Simulation summary

When PbZrS$_3$ [Pm-3m, No. 221] is calculated with r2SCAN meta-GGA, the median energy of the optical transitions is 3.135 eV.
We ran HSE06 hybrid DFT on SrGeF6 [Fm-3m] and found that its formation energy is -3.21 eV/atom.
We ran TPSS on YVNO [P4/mmm, No. 123] and found that its magnetic moment is 0.00 μB/atom.
We ran PET-OMAD-S (machine-learned potential) on NiPtBi$_3$ [P2$_1$/m, No. 11] (-0.75% uniaxial deformation along [001]) and found that its energy relative to the unstrained cell is 0.243 meV/atom and its uniaxial stress, positive in tension is -0.444 GPa.
We ran DFT-LDA on Y$_3$ZnGa$_2$ [I4/mmm, No. 139] (I4/mmm configuration, 67% heteroatomic pairs) and found that its density of states within about 0.4 eV of the Fermi level is 0.596 states/eV per atom.
When ScZn$_3$AlO$_6$ [R3m, No. 160] is calculated with r2SCAN meta-GGA, the computed band gap is 2.60 eV.
When ScBr2I [C2/m] (-1.2% biaxial strain in the (001) plane) is calculated with r2SCAN meta-GGA, the computed smallest direct gap is 2.979 eV.
When Rh$_2$Pd$_2$SbAs [P4mm, No. 99] (uniaxial [110] strain of +2%, laterally clamped) is calculated with r2SCAN meta-GGA, the mean distance to the nearest neighbour is 2.484 Å, the shortest distance from Pd to its first shell of neighbours is 2.463 Å and the longest distance from Pd to its first shell of neighbours is 2.936 Å.
When RhSbS [Pmn21] (+0.75% uniaxial strain along [100]) is calculated with r2SCAN meta-GGA, the longest distance from Sb to its first shell of neighbours is 2.569 Å and the mean transverse strain is -0.233 %.
We ran r2SCAN+rVV10 on MnFeSe$_2$ [P-4m2, No. 115] (+3% uniaxial deformation along [001]) and found that its density of states within about 0.2 eV of the Fermi level is 0.472 states/eV per atom, its mean Fermi velocity is 3.563 10⁵ m/s, its spin polarisation near the Fermi level is 0.14 % and its largest spin moment on one atom is 2.778 μB.
We ran DFT (PBEsol) on Mg4In4Al [Cm] and found that its density of states within about 0.2 eV of the Fermi level is 0.422 states/eV per atom.
When TiCr2S6 [C2/m] (+1.5% uniaxial strain along [010]) is calculated with optB86b-vdW, the density of states within about 0.2 eV of the Fermi level is 0.477 states/eV per atom, the spin polarisation near the Fermi level is 65.88 % and the largest spin moment on one atom is 2.367 μB.
We ran LAK on Li$_2$CaZrAs$_4$ [P4mm, No. 99] (-0.75% equibiaxial strain in (110)) and found that its density of states within about 0.2 eV of the Fermi level is 0.315 states/eV per atom, its energy relative to the unstrained cell is 0.747 meV/atom and its mean in-plane stress, positive in tension is -0.875 GPa.
When TiPt$_5$P [P4/mmm, No. 123] is calculated with PET-OMat-S (machine-learned potential), the volume is 15.5 Å³/atom.
When HfFe$_4$Zr [F-43m, No. 216] (+1% uniaxial deformation along [001]) is calculated with DFT (PBEsol), the density is 9.969 g/cm³, the mean distance to the nearest neighbour is 2.566 Å, the shortest distance from Hf to its first shell of neighbours is 2.851 Å, the longest distance from Hf to its first shell of neighbours is 2.988 Å and the mean transverse strain is -0.344 %.
When ZnO [Pm-3m] is calculated with mTASK, the computed band gap is 0.54 eV. As measured, ZnO (P63mc) has a band gap of 3.4 eV (298 K).
When Sc$_4$TiCd$_5$ [P4/mmm, No. 123] is calculated with r2SCAN meta-GGA, the elastic constant C13 is 65.06 GPa, the elastic constant C33 is 99.45 GPa, the elastic constant C44 is 65.98 GPa, the largest spin moment on one atom is 1.145 μB and the Poisson's ratio (Hill average) is 0.296.
When TiV$_4$W [F-43m, No. 216] is calculated with PET-OMat-S (machine-learned potential) (remark: without LO-TO splitting), the highest zone-center phonon is 375 cm-1.
When ZrNiZnSi$_2$ [I-4m2, No. 119] is calculated with HSE06 hybrid DFT, the density of states within about 0.2 eV of the Fermi level is 0.204 states/eV per atom, the shear modulus (Hill average) is 73.90 GPa, the Young's modulus (Hill average) is 191.1 GPa, the elastic constant C11 is 234.1 GPa, the elastic constant C12 is 109.1 GPa and the elastic constant C13 is 110.7 GPa.
We ran r2SCAN meta-GGA on HfVSi [P4/nmm, No. 129] and found that its formation energy is -0.78 eV/atom.
We ran HSE06 hybrid DFT on SrV$_2$MoO$_8$ [C2/m, No. 12] (-2.25% equibiaxial strain in (010)) and found that its magnetic moment is 0.17 μB/atom.
We ran r2SCAN+D3(BJ) on C$_2$HCl$_5$ [Pnma, No. 62] (+2.4% uniaxial deformation along [001]) and found that its hole mass (harmonic mean over directions) is 3.936 m_e.
When MgRhF$_6$ [P-3, No. 147] is calculated with SevenNet-0 (machine-learned potential), the formation energy is -2.08 eV/atom.
When Fe$_5$Co$_3$ [I4/mmm, No. 139] is calculated with r2SCAN meta-GGA, the transverse speed of sound in a polycrystal is 3.805 km/s and the elastic Debye temperature is 559.3 K.